Simulation summary

Compound & Symmetry & Theory & K$_{0}$ [GPa] & observed \\
\hline
GdLu$_{3}$S$_{6}$ & P2$_{1}$/m & DFT (r2SCAN) & 80 & - \\
tetragonal TmCu4Ge2 & #136 & DFT (r2SCAN) & 124 & - \\
ZrRuAs & P-62m & r2SCAN+rVV10 & 206 & - \\
KLuGe$_{2}$O$_{6}$ & C2/c & r2SCAN+rVV10 & 93 & - \\
Bi$_{6}$TeO$_{12}$ & R-3 & r2SCAN+rVV10 & 86 & - \\
CeB2C2 & P4/mbm & DFT-PBEsol & 175 & - \\
Fe$_{7}$Al$_{12}$ & P-1 & DFT-PBEsol & 137 & - \\
ZrBeB & P-6m2 & DFT (r2SCAN) & 177 & - \\
InSbO$_{4}$ & P2/c & DFT (r2SCAN) & 179 & - \\
Cu$_{20}$CrO$_{12}$(AsO$_{4}$)$_{7}$ & P1 & r2SCAN+U & 92 & - \\
CaCu$_{2}$In & Pmma & DFT (r2SCAN) & 65 & - \\
CuBe2InS4 & I-42m & DFT (r2SCAN) & 85 & - \\
CdSiP$_{2}$ chalcopyrite & - & r2SCAN+rVV10 & 86 & bulk modulus 97 GPa (chalcopyrite) \\
Ba2Ge2Te5 & Pna21 & r2SCAN+rVV10 & 30 & - \\
Sc$_{2}$GaTe & C2/m & DFT (r2SCAN) & 63 & - \\
CdUO$_{4}$ & Cmmm & DFT (r2SCAN) & 133 & - \\
Li5Sn2 & R-3m & DFT (r2SCAN) & 32 & - \\
CrAl$_{3}$ & I4/mmm & DFT (r2SCAN) & 102 & - \\
ZnMn$_{3}$O$_{7}$ & R-3 & DFT (r2SCAN) & 118 & - \\
face-centered cubic Ru & - & DFT (r2SCAN) & 333 & Ru (hexagonal, P63/mmc): bulk modulus 321 GPa \\
CdCl2 & R-3m & r2SCAN+rVV10 & 24 & - \\
V$_{2}$AlN & P6$_{3}$/mmc & DFT (r2SCAN) & 171 & - \\
C$_{5}$H$_{3}$NI$_{2}$ & Fmm2 & r2SCAN+rVV10 & 12 & - \\
Hf$_{2}$Zr$_{8}$ZnSb$_{5}$ & I422 & DFT-PBEsol & 125 & - \\
LiScSeS & P3m1 & r2SCAN+rVV10 & 53 & - \\
AgSbSe & Pnma & r2SCAN+rVV10 & 46 & - \\
K$_{2}$Nb$_{3}$Se$_{6}$ & Amm2 & DFT (r2SCAN) & 51 & - \\
SrPt$_{3}$O$_{6}$ & Cmmm & DFT (r2SCAN) & 201 & - \\
SrPd$_{4}$Pb$_{2}$ & I4/mcm & DFT (r2SCAN) & 95 & - \\
ordered Sr$_{0.5}$Ca$_{0.5}$O$_{2}$ & C2 & r2SCAN+rVV10 & 87 & - \\
AgCuIn$_{2}$Sn$_{2}$S$_{8}$ & Imm2 & r2SCAN+rVV10 & 78 & - \\
BaSnSb$_{2}$ & I4/mcm & DFT (r2SCAN) & 34 & - \\